DFT results

substrate-free ZrO2 film with a thickness of 8 cation layers, cut parallel to the (011) plane of the polar Pca21 crystal, polar axis: c, biaxial strain: -3%, adsorbates: none / r2SCAN+rVV10 (remark: not checked against measurements; it may have no barrier to the lower form; only metastable) / vacuum level offset ΔE_vac (positive polar face minus negative polar face) -1.27 eV